| formula | case | theory | remark | result |
|---|---|---|---|---|
| interstitial H near the interface of HfO2 on Ge(001) | 3.9 Å into the Ge from interface 1, the upper (001) face of Ge against HfO2, bonded to 1 Ge at charge +1, bonded to 1 Ge at charge -1, Fermi level at the VBM of Ge, against H2 molecules | HSE06 | one site in one model; its depth differs with its charge; not checked against measurements | formation energy (charge -1) 1.78 eV |
| self-trapped holes (a peroxide at charge +2) in amorphous Ga-Zn oxide (Ga:Zn = 1:5) | around an O site at the top of the valence band (atoms within a few Å), original neighbours Ga 1.89 Å, Zn 2.02 Å, Zn 2.08 Å, Zn 2.16 Å, Fermi energy at the conduction-band minimum, against the pristine film | HSE06 (relaxed in HSE06) | a learned potential made the glass; not checked against measurements, and a related check on crystals missed; one site in one model | formation energy (charge +2) 3.03 eV |
| Al(iPr-amd)I adsorbed on Al-terminated NiAl(100) | iPr-amd: N,N'-diisopropylacetamidinate | r2SCAN+rVV10//rev-vdW-DF2 | the same calculation in rev-vdW-DF2 missed its lab check; some starts fell apart, so it may be short-lived | formation energy (against Al(s), CH4(g), NH3(g), HI(g) and H2(g)) 2.75 eV |
| SiCl$_3$ adsorbed on Si-terminated IrSi(011) (axes b < a < c) precovered with 10.2 P per nm² | simulation cell of 1.57 nm² in the surface plane | r2SCAN+rVV10//rev-vdW-DF2 | the same calculation in rev-vdW-DF2 missed its lab check on clean surfaces; the surface itself rearranges; an adsorbed state may be short-lived | formation energy (against HCl(g), SiH4(g) and H2(g)) -3.14 eV; change in adsorption energy from the clean surface (positive if weaker) 1.08 eV |
| atomic H adsorbed on Si-terminated tetragonal MoSi2(112) precovered with 6.5 Br per nm² | 1.24 nm² cell | RPBE//rev-vdW-DF2 | the same calculation in rev-vdW-DF2 missed its lab check on clean surfaces; the surface itself rearranges; the layer has a lower arrangement that the search missed | formation energy (against H2(g)) -0.03 eV; change in adsorption energy from the clean surface (positive if weaker) 0.44 eV |
| CHOH on acac-precovered Ru(10$\bar{1}$5) (1.8 acac/nm²) | 1.69 nm² cell, acac: acetylacetonate | optB88-vdW//rev-vdW-DF2 | the same calculation in rev-vdW-DF2 missed its lab check on clean surfaces | formation energy (against CH4(g), H2O(g) and H2(g)) 0.84 eV |
| Si vacancy near the interface between SiO$_2$ and relaxed Si$_{0.25}$Ge$_{0.75}$(001) | depth 2.4 Å in Si$_{0.25}$Ge$_{0.75}$ from interface 1, site bonded to 2 Ge and 2 Si, E$_F$ at VBM of Si$_{0.25}$Ge$_{0.75}$, relative to Si | HSE06 | one site in one model; not checked against measurements | formation energy (charge 0) 3.06 eV |
| CH2OH adsorbed on Rh(111) precovered with 1.9 (Cp) per nm² | 1.57 nm² cell | rev-vdW-DF2 | this method missed its lab check on clean surfaces | formation energy (against CH4(g), H2O(g) and H2(g)) 1.03 eV |
| CH3CHOH adsorbed on Mo(110) precovered with 5.3 I per nm² | 1.12 nm² cell | rev-vdW-DF2 | this method missed its lab check on clean surfaces; the layer rearranges into a higher form than its reference, and a lower one may exist | formation energy (against CH4(g), H2O(g) and H2(g)) 1.83 eV; change in adsorption energy from the clean surface (positive if weaker) 0.85 eV |
| an O vacancy near the interface of amorphous Al2O3 on monolayer WSe2 | 4.3 Å into the amorphous Al2O3 from interface 2, at a site bonded to 3 Al, Fermi level at the VBM of monolayer WSe2, against O2 molecules | r2SCAN+rVV10 | one site in one model; not checked against measurements | formation energy (charge +1) 5.28 eV; formation energy (charge 0) 6.47 eV |
| H_i near the SiO$_2$/Al$_{0.25}$Ga$_{0.75}$N interface, both polar faces of Al$_{0.25}$Ga$_{0.75}$N | 2.4 Å deep in amorphous SiO$_2$, from the N-face Al$_{0.25}$Ga$_{0.75}$N(000$\bar{1}$) interface (no. 2), bonded to 1 O (charge +1) or 1 Ga (charge -1), E$_F$ at the Al$_{0.25}$Ga$_{0.75}$N valence-band edge, referred to H$_2$ molecules | HSE06 | one site in one model; not checked against measurements | formation energy (charge +1) -2.83 eV |
| COOH* on Al/Cu-terminated θ-CuAl$_2$(101) | - | r2SCAN+rVV10//rev-vdW-DF2 | the same calculation in rev-vdW-DF2 missed its lab check | formation energy (against H2O(g), CH4(g) and H2(g)) 1.37 eV |
| CH2N adsorbed on Si-terminated Mo3Si(110) precovered with 17.7 Si per nm² | 1.35 nm² cell | RPBE//rev-vdW-DF2 | the same calculation in rev-vdW-DF2 missed its lab check on clean surfaces; the surface itself rearranges; the layer rearranges into a higher form than its reference, and a lower one may exist; the search may have missed a lower arrangement of the layer | formation energy (against CH4(g), NH3(g) and H2(g)) 1.64 eV; change in adsorption energy from the clean surface (positive if weaker) -0.14 eV |
| TaH3(cyclo[CCHCHCHCH])Cp adsorbed on N-terminated ε-TaN(10-11) | - | rev-vdW-DF2 | this method missed its lab check; an adsorbate's ring lies on the surface, and has nearly left its metal | formation energy (against Ta(s), CH4(g) and H2(g)) 5.75 eV |
| oxygen interstitial defect in a-Ga-Zn-O, Ga/Zn = 1/1 | where the defect of charge 0 is a peroxide species, first O coordinated to Ga at 1.93 Å and Zn at 2.02 Å, second to Zn at 1.96 and 1.96 Å, E$_F$ at the bottom of the conduction band, with respect to 1/2 O$_2$ | HISS | a learned potential made the glass; not checked against measurements, and a related check on crystals missed; a single hole may be bound too weakly; one site in one model; may include the glass's own relaxation | formation energy (charge -1) -0.22 eV |
| interstitial chlorine near the interface between amorphous HfO$_2$ and the underlying amorphous In$_3$GaZn$_2$O$_8$ | 0.3 Å into the amorphous In3GaZn2O8 from interface 2, bonded to 1 O + 1 Zn at charge +1, bonded to 2 Hf + 1 Zn at charge -1, Fermi level at the VBM of amorphous In3GaZn2O8, against Cl2 molecules | HISS | one site in one model; includes a wider rearrangement of the stack; the defect moves or rebonds away from this site; not converged with the cell's size; not checked against measurements | formation energy (charge -1) 4.27 eV |
| adsorbed Al(CH$_3$)$_3$F on the Al-terminated ZrAl$_3$(110) slab in the D0₂₃ structure | - | RPBE//rev-vdW-DF2 | the same calculation in rev-vdW-DF2 missed its lab check | formation energy (against Al(s), CH4(g), HF(g) and H2(g)) 0.26 eV |
| interstitial O near the interface of monoclinic ZrO2(001) on amorphous SiO2 | 3.6 Å into the monoclinic ZrO2 from interface 1, bonded to 1 O + 3 Zr at charge +2, bonded to 3 Zr at charge -2, Fermi level at the VBM of monoclinic ZrO2, against O2 molecules | HISS | one site in one model; its depth differs with its charge; not checked against measurements | formation energy (charge +2) -2.47 eV; formation energy (charge +1) 0.09 eV; formation energy (charge -1) 4.93 eV |
| near-interfacial silicon vacancy in a SiO$_2$/Si$_{0.75}$Ge$_{0.25}$ heterostructure ((110) orientation, Si$_{0.75}$Ge$_{0.25}$ strained in plane to match silicon) | depth 6.5 Å in Si$_{0.75}$Ge$_{0.25}$ from interface 2, site bonded to 2 Ge and 2 Si, E$_F$ at VBM of Si$_{0.75}$Ge$_{0.25}$, relative to Si | HISS | one site in one model; the defect moves or rebonds away from this site; not checked against measurements | formation energy (charge -3) 7.40 eV |
| AlH(CH$_3$) adsorbed on the CH$_2$CHCH$_2$-precovered (3.0 nm⁻²), Al/Rh-terminated RhAl(110) surface | simulation cell of 1.01 nm² in the surface plane | r2SCAN+rVV10//rev-vdW-DF2 | the same calculation in rev-vdW-DF2 missed its lab check on clean surfaces | formation energy (against Al(s) and CH4(g)) -1.31 eV |
| atomic H adsorbed on Ni/Si-terminated NiSi(111) precovered with 2.6 PF3 per nm² | 1.16 nm² cell | RPBE//rev-vdW-DF2 | the same calculation in rev-vdW-DF2 missed its lab check on clean surfaces | formation energy (against H2(g)) -0.65 eV; change in adsorption energy from the clean surface (positive if weaker) -0.12 eV |
| an In vacancy near the interface of Al2O3 on As-terminated In0.5Ga0.5As(001) | 5.4 Å into the In0.5Ga0.5As from interface 2, the lower As-terminated (001) face of In0.5Ga0.5As against Al2O3, at a site bonded to 4 As, Fermi level at the VBM of In0.5Ga0.5As, against tetragonal In | r2SCAN | one site in one model; the defect moves or rebonds away from this site; not checked against measurements | formation energy (charge +3) 3.18 eV; formation energy (charge +2) 2.97 eV; formation energy (charge +1) 2.72 eV |
| CHC(O)CO/Ir(100) adsorption system | - | r2SCAN+rVV10//rev-vdW-DF2 | the same calculation in rev-vdW-DF2 missed its lab check | formation energy (against CH4(g), H2O(g) and H2(g)) 4.27 eV |
| interstitial H near the interface of ZrO$_2$/SiO$_2$ on Si(001) | 1.3 Å into the amorphous SiO2 from interface 1, the upper (001) face of Si against SiO2, bonded to 1 O at charge +1, bonded to 1 Si at charge -1, Fermi level at the VBM of Si, against H2 molecules | HSE06 | one site in one model; its rebonding leaves an atom further out short of a bond; not checked against measurements | formation energy (charge 0) 1.21 eV |
| AlClI$_3$ adsorbed on η2-CuAl(001) terminated by Al and Cu (axes b < c < a) | - | rev-vdW-DF2 | this method missed its lab check | formation energy (against Al(s), HCl(g), HI(g) and H2(g)) -6.97 eV |
| SiH3 adsorbed on Si-terminated CoSi2(111) precovered with 2.7 Me-amd per nm² | 1.49 nm² cell, Me-amd: N,N'-dimethylacetamidinate | optB88-vdW//rev-vdW-DF2 | the same calculation in rev-vdW-DF2 missed its lab check on clean surfaces; the layer has a lower arrangement that the search missed | formation energy (against SiH4(g) and H2(g)) -1.16 eV |
| water molecule added to amorphous gallium–zinc oxide (Ga:Zn = 5:1), either intact or as two hydroxyl groups | at a site beside a void where it rests at charge 0 as a whole molecule, with O bonded to Ga at 2.05 Å, Fermi level at the conduction band minimum, against water vapour | HSE06 | a learned potential made the glass; not checked against measurements, and a related check on crystals missed; without dispersion; one site in one model; includes a lasting rearrangement of the glass | formation energy (charge 0) -0.33 eV |
| H_i in the interfacial region of Si$_3$N$_4$ on Si(001) | d = 1.5 Å from interface 2 into the a-Si$_3$N$_4$, q = +1: bonded to 1 N, q = -1: bonded to 1 Si, Fermi level at the valence-band maximum of Si, relative to H$_2$ molecules | HISS | one site in one model; not checked against measurements | formation energy (charge +1) -1.39 eV |
| Al(CH$_3$)$_2$ adsorbed on Al-terminated Al$_3$Ta(110) precovered with 5.7 I per nm² | simulation cell of 1.4 nm² in the surface plane | optB88-vdW//rev-vdW-DF2 | the same calculation in rev-vdW-DF2 missed its lab check on clean surfaces; an adsorbed state may be short-lived | formation energy (against Al(s), CH4(g) and H2(g)) 0.05 eV |
| interstitial O defect in the near-interface region of a SiO$_2$/4H-SiC(1$\bar{1}$00) stack | 0.0 Å into the 4H-SiC from interface 2, bonded to 1 C + 1 Si at charge +1, bonded to 2 Si at charge -2, Fermi level at the VBM of 4H-SiC, against O2 molecules | HSE06 | one site in one model; its rebonding leaves an atom further out short of a bond; its depth differs with its charge; not checked against measurements | formation energy (charge -1) 2.51 eV |
| cyclic adsorbate cyclo[C(CH$_3$)(NCH$_3$)N(CH$_3$)Si] on a Ni(111) slab | - | rev-vdW-DF2 | this method missed its lab check; a bond is so stretched that an adsorbate may be little more than its pieces; some starts fell apart, so it may be short-lived | formation energy (against CH4(g), NH3(g), SiH4(g) and H2(g)) 2.74 eV |
| Hf(HN(CH3)2)(N(CH3)2)(NH2) adsorbed on Hf/N-terminated HfN(100) | - | rev-vdW-DF2 | this method missed its lab check | formation energy (against Hf(s), CH4(g), NH3(g) and H2(g)) 0.25 eV |